Q: What does r2SCAN+rVV10 give for NbNBr2 (space group Imm2, orthorhombic)?
A: The net spin moment is 0.0 μB per atom.

Task: estimate the r2SCAN result for LaAcO3 (space group P3m1, trigonal).
Answer: net spin moment 0.0 μB per atom

Task: estimate the r2SCAN+rVV10 result for AuTiTe5 (space group Cmcm, orthorhombic).
Answer: net spin moment 0.0 μB per atom

Q: What does HSE06 give for Zn3GeP2S2 (space group Pmc2_1, orthorhombic)?
A: The net spin moment is 0.0 μB per atom.